DFT results

harmonic transition-state theory on RPBE//rev-vdW-DF2 predicts that the elementary step HCOOH* → COOH* + H* on CO-covered Ru(10-15) with 8.9 preadsorbed CO per nm² (1.35 nm² cell) (remark: the barrier may be too high, as the path starts above the reactants' lowest state; the layer rearranges into a higher form than its reference, and a lower one may exist; the search may have missed a lower arrangement of the layer; any barrier to entering the layer is left out) has a log10 of the reactive sticking coefficient at 300 °C, neglecting site blocking by the layer of -12.6.
harmonic transition-state theory on RPBE//rev-vdW-DF2 predicts that the elementary step HCOOH* → COOH* + H* on CO-covered Mo(321) with 9.0 preadsorbed CO per nm² (1.11 nm² cell) (remark: the layer has a lower arrangement that the search missed; the layer rearranges into a higher form than its reference, and a lower one may exist; the search may have missed a lower arrangement of the layer; any barrier to entering the layer is left out) has a log10 of the reactive sticking coefficient at 300 °C, neglecting site blocking by the layer of -7.3.
harmonic transition-state theory on RPBE//rev-vdW-DF2 gives the reaction HI* → H* + I* on Rh(111) precovered with 9.9 CO per nm² (1.01 nm² cell) (remark: any barrier to entering the layer is left out) a log10 of the reactive sticking coefficient at 300 °C, neglecting site blocking by the layer of -13.5.
harmonic transition-state theory on optB88-vdW//rev-vdW-DF2 gives H abstraction from the hfac ligand, Ir(hfac)(CO)2* → Ir(CF3C(O)CC(CF3)O)(CO)2* + H*, on NH-covered Ir(111) (5.6 nm⁻²) (1.61 nm² cell, hfac: hexafluoroacetylacetonate) (remark: the same calculation in rev-vdW-DF2 missed its lab check on clean surfaces' barriers; the layer has a lower arrangement that the search missed; the barrier may be too high, as the path starts above the reactants' lowest state; counts from the reactant's rearranged layer; the top may be too high, as its layer is in a higher form than the reactant's; the search may have missed a lower arrangement of the layer; may be too fast, as any rise to the separated fragments isn't counted) a log10 of the reactive sticking coefficient at 300 °C, neglecting site blocking by the layer of 0.0.